Compound	System	Functional	Remark	Result	experiment
F-43m GaAs(110) on F-43m ZnSe(110)	-	r2SCAN+rVV10 with dielectric-dependent hybrid r2SCAN band edges	this method missed its lab check	CBM of the film relative to the substrate -0.22 eV	the interface of GaAs with ZnSe: conduction band offset = 0.113 eV (in size, internal photoemission)
bilayer TaFe₂Te₃	-	r2SCAN+rVV10	-	normal stiffness 54.1 GPa/nm; tangential stiffness 15.3 GPa/nm; interlayer gap between outermost atomic planes 3.188 Å	-
F-43m AlAs(110) on Fm-3m KBr(110)	-	r2SCAN+rVV10	-	work of separation 0.30 J/m2; shortest interfacial contact distance 2.41 Å; interface dipole barrier 1.31 eV	-
largely disordered TlV on amorphous ZrO2 with 7 O/nm² between them	-	r2SCAN meta-GGA	a learned potential made the glass; this method failed its lab check	effective metal work function 4.318 eV	-
Fm-3m TiC(100) on I4/mmm Nd2O2Te(103)	-	r2SCAN+rVV10 with HSE06 band edges	this method failed a lab check: a barrier's change between two metals on one substrate; 4f levels left out	n-type Schottky barrier height 1.70 eV; p-type Schottky barrier height 0.47 eV	-
titanium nitride (001)/corundum-structured alumina(11−20) interface	-	r2SCAN+rVV10 with HSE06 band edges	-	n-type Schottky barrier height 2.62 eV	-
film of magnesium germanium phosphide (001) [I-42d] on beryllium telluride (100) [F-43m], fit 2	-	r2SCAN+rVV10 with HSE06 band edges	not checked against measurements	VBM of the film relative to the substrate -0.74 eV; CBM of the film relative to the substrate -1.04 eV	-
aluminum(111)/N-terminated Ti₃AlN(001) interface	-	r2SCAN+rVV10	-	interface distance d_int 2.06 Å	-
LaGe on Ge(110)	-	r2SCAN meta-GGA	-	interfacial energy 0.49 J/m2	-
boron nitride (0001) [P6₃/mmc]/BBO(11-20) [R3c] interface	-	r2SCAN+rVV10	-	work of separation 0.46 J/m2; shortest interfacial contact distance 1.55 Å; interface dipole barrier 0.88 eV	-
Pmn21 Cu2CdSiS4(010) on I4/mmm KrF2(101)	-	r2SCAN+rVV10	-	work of separation 1.82 J/m2; shortest interfacial contact distance 1.77 Å; interface dipole barrier -1.63 eV	-
P42/mnm TiO2(110) on I41/amd ZrSiO4(100)	-	r2SCAN+rVV10 with HSE06 band edges	-	VBM of the film relative to the substrate 1.35 eV; CBM of the film relative to the substrate -1.76 eV	-
MgSe0.8125Te0.1875/AlAs0.6875Sb0.3125 on InP(110)	-	HSE06+SOC	-	VBM of the first layer relative to the second layer -1.370 eV; calculated band gap Eg of the first layer 2.955 eV; calculated band gap Eg of the second layer 1.586 eV	-
platinum(111)/beryllium aluminate (101) interface	-	r2SCAN+rVV10	this method failed a lab check: a work of adhesion's change between two substrates	work of separation 1.16 J/m2; min(W_sep, 2γ_metal) 1.16 J/m2; Young contact angle θY 117 deg	-
In-for-Si substitution at the abrupt interface of SiO₂ with (111)-oriented Si	1.95 × 10¹⁴ atoms per square centimeter	r2SCAN meta-GGA	energies inside the insulator are largely the cost of charging the slab; an idealized interface; this method failed its lab check	interstitial energy in the SiO₂ interior with respect to the main interface site 1.40 eV	-
In0.1875Al0.8125As/In0.5Ga0.5P on GaAs(001)	-	HSE06+SOC	-	CBM of the second layer relative to the first layer -0.002 eV; VBM of the first layer relative to the second layer 0.094 eV; calculated band gap Eg of the first layer 1.848 eV; calculated band gap Eg of the second layer 1.940 eV	-
film of indium arsenide (110) [F-43m] on zinc tin antimonide (110) [I-42d]	-	r2SCAN+rVV10	not checked against measurements	VBM of the film relative to the substrate -0.65 eV; CBM of the film relative to the substrate -0.67 eV	-
PtTeS/titanium nitride bromide van der Waals heterostructure	-	r2SCAN+rVV10 with HSE06 band edges	-	CBM of the top layer relative to the bottom layer 0.079 eV	-
a-Al₂O₃/crystalline MoRu interface, with 4.5 interfacial O atoms per nm²	-	r2SCAN with HSE06 band edges	a learned potential made the glass; doubtful	p-type Schottky barrier height 3.742 eV	-
I4/mmm TiGa3(001) on Pm-3m VTc(100)	-	r2SCAN+rVV10	-	work of separation 4.61 J/m2; shortest interfacial contact distance 2.47 Å; contact potential difference V_CPD 0.18 eV	-
crystalline TiAlN2 on amorphous HfSiO4 with 2 O/nm² between them	-	r2SCAN meta-GGA	a learned potential made the glass	Φm,vac (separated metal slab) 4.373 eV; work of separation W_sep without relaxation 2.904 J/m2	-
film of barium zincate (0001) [P3₁21] on Ba₃Nb₂O₈(0001) [R-3m]	-	r2SCAN+rVV10 with HSE06 band edges	-	VBM of the film relative to the substrate 2.05 eV; CBM of the film relative to the substrate -0.16 eV	-
hafnium oxide (100) [Pca2₁]/copper(100) [Fm-3m] interface	-	r2SCAN+rVV10	an idealized interface; this method failed its lab check	frozen-ion A/C of the interface 0.1 m²/F; additional equivalent oxide thickness (EOT) with clamped ions 0.0 Å	-
InₓAl₁₋ₓN (x = 0.125)/AlₓGa₁₋ₓN (x = 0.25) heterojunction, strained to GaN (0001)	-	HSE06+SOC	this method failed a lab check: barrier for holes	VBM of the first layer relative to the second layer -0.301 eV	-
film of ZnO₂H₂(001) [P2₁2₁2₁] on lutetium titanate (100) [Fd-3m]	-	r2SCAN+rVV10 with HSE06 band edges	-	VBM of the film relative to the substrate -0.78 eV; CBM of the film relative to the substrate -0.12 eV	-
R-3 ZnSnF6(01-12) on P-3m1 CaMg2As2(0001)	-	r2SCAN+rVV10	-	work of separation 0.55 J/m2; shortest interfacial contact distance 1.93 Å; interface dipole barrier 1.73 eV	-
a-ZrO₂/Sn₃Ni interface	-	r2SCAN with HSE06 band edges	a learned potential made the glass; doubtful	p-type Schottky barrier height 3.62 eV	-
monolayer WSi2N4 on Pt(110)	-	r2SCAN+rVV10	-	ideal work of separation (unrelaxed) 0.753 J/m2; vertical distance between the monolayer and the surface 2.382 Å; work function Φ of the contact 5.351 eV; vacuum level shift on adding the 2D layer -1.447 eV	-
gallium nitride (0001)–zirconium disilicide interface	-	r2SCAN with HSE06 band edges	this method failed its lab check	n-type Schottky barrier height 0.91 eV; p-type Schottky barrier height 2.24 eV	-
YCo₅(10-10) [P6/mmm]/MnIr(110) [P4/mmm] interface	-	r2SCAN+rVV10	-	work of separation 4.52 J/m2; shortest interfacial contact distance 2.29 Å; contact potential difference V_CPD 0.00 eV	-
F-43m InAs(100) on I-42d CdSnAs2(100), fit 3	-	r2SCAN+rVV10 with HSE06 band edges	not checked against measurements	VBM of the film relative to the substrate -0.07 eV; CBM of the film relative to the substrate 0.03 eV	-
film of cadmium tin phosphide (101) [I-42d] on titanium dioxide (110) [P4₂/mnm]	-	r2SCAN+rVV10 with HSE06 band edges	-	VBM of the film relative to the substrate 2.53 eV; CBM of the film relative to the substrate 0.36 eV	-